Calculated properties

[AM05] Mn2Bi3, (0001) film, about 9 Å thick, with Cr for the outermost Mn: magnetic moment per atom = 1.3 μB/atom
[optPBE-vdW] Mn₄GaAl₅ (100) in C2/m, 17.7 Å thick: magnetic moment per atom = 1.0 μB/atom
[GGA-PBEsol] MnGaGe in I4/mmm, (001) surface, 23.0 Å film: magnetic moment per atom = 0.6 μB/atom
[GGA-PBEsol] InMnI3, (110) film, about 8 Å thick (on the ordered crystal's own axes), with Cl for the outermost I: magnetic moment per atom = 1.0 μB/atom
[GGA-PBEsol] MoRh2Co in I4/mmm, (100) surface, 3.8 Å film: magnetic moment per atom = 0.0 μB/atom
[r2SCAN meta-GGA] V2Sn in I4/mmm, (101) surface, 9.1 Å film (remark: doubtful): magnetic moment per atom = 0.4 μB/atom
[HSE06 hybrid DFT] iridium(IV) fluoride (010) in Fdd2, 9.5 Å thick: magnetic moment per atom = 0.4 μB/atom
[HSE06 hybrid DFT] PdNiF₆ (11-20) in R-3, 12.3 Å thick: magnetic moment per atom = 0.2 μB/atom